DFT results

crystal	space group	method	result
S3 Sr1 Te1	Pna2₁, no. 33	r²SCAN+rVV10	mean Bader charge on strontium atoms 1.58 e; mean Bader charge on tellurium atoms 1.25 e; mean Bader charge on sulfur atoms -0.94 e
Sr2YZn4Si4	Immm	r2SCAN meta-GGA	Vzz(Sr) 1.43 ×10²¹ V/m²; ηQ(Sr) 0.64; absolute value of eQV_zz/h at the strontium nucleus 10.5 MHz; highest NQR transition frequency for Sr 1.70 MHz; Vzz(Y) -2.81 ×10²¹ V/m²; ηQ(Y) 0.17